First-principles data

formula  symmetry  system  functional  remark  result
Cs₂ThTeO₆  Fm-3m, #225  -  r²SCAN  -  net magnetization 0.0 μ_B/atom
NaHoO₂  R3m, #160  -  HSE06  4f levels left out  theoretical band gap E_g 5.5 eV
Ba₃Ni₃O₈  P-3m1, #164  -  r²SCAN+U  the magnetic order is undecided  net magnetization 0.4 μ_B/atom
Fe₃Co₄Si  I4/mmm, #139  -  r²SCAN  -  V/N 11 Å^3/atom
Cs₂SeCl₆  Fm-3m, #225  -  r²SCAN+rVV10  -  formation energy per atom -1.5 eV atom⁻¹
Na₂FeO₄  Fd-3m, #227  double counting: following, kelvin: 600  PBEsol+DMFT at 600 K  -  relative spectral weight of the magnetic ions at the poorer edge of that gap 46 %
Li₅AlS₄  P2₁/m, #11  -  r²SCAN  -  density ρ 1.89 g/cc; energy relative to the most stable decomposition products 6 meV per atom; energy of cohesion 3.82 eV atom⁻¹
Ca₃CdSn₂  P-3m1, #164  -  r²SCAN  -  formation energy per atom -0.6 eV atom⁻¹
Mn₆PtAu₂  Immm, #71  -  r²SCAN  -  net magnetization 0.0 μ_B/atom
Hg3AlO2F6  R-3m  -  r²SCAN+rVV10  -  formation energy per atom -2.0 eV atom⁻¹
Mg₂SiS₄  Pna2₁, #33  no spin  r²SCANh  -  theoretical minimum vertical gap between the valence and conduction bands 4.28 eV; density ρ 2.17 g/cc
Yb3ZrF10  Cmcm  -  PBE0  -  theoretical band gap E_g 3.0 eV
CaCu₃V₄O₁₂  Im-3, #204  -  r²SCAN  -  formation energy per atom -2.2 eV atom⁻¹
FeB₃O₆  P-1, #2  -  r²SCAN+U  -  formation energy per atom -2.3 eV atom⁻¹
U3W2Co9B4  P6/mmm  -  r²SCAN  -  V/N 12 Å^3/atom
elpasolite Rb₂NaBiF₆  -  -  r²SCAN+rVV10  -  density ρ 4.85 g/cc; energy relative to the most stable decomposition products 21 meV per atom; energy of cohesion 3.92 eV atom⁻¹